Calculated properties

Q: What does sX-LDA give for InSbSe2 [C2/m]?
A: The computed energy gap is 0.48 eV.

Experimentally, unstrained BaSi2 (orthorhombic, BaSi2 type, Pnma) has a band gap of 1.3 eV (300 K, indirect; one of two listed values).
Task: estimate the N12-SX result for EuGe2-type barium disilicide (-0.75% (11-20) biaxial strain).
Answer: computed energy gap 0.00 eV

Task: estimate the DFT-HSE06 result for LiAcFeH6 [P3m1, #156].
Answer: computed energy gap 2.82 eV

Task: estimate the DFT-HSE06 result for Hf12Te3S [P1, #1] (+1.2% (001) biaxial strain).
Answer: computed energy gap 0.00 eV